Q: What does DFT-r2SCAN give for tetragonal BaMgPdSn₂ (I4̄m2)?
A: The ε_2^inter(3 eV) is 7.2 and the ε_2^inter(5 eV) is 6.5.

Q: What does DFT-r2SCAN give for LaYIn6 (P4/mmm)?
A: The ε_2^inter(3 eV) is 8.2 and the ε_2^inter(5 eV) is 7.3.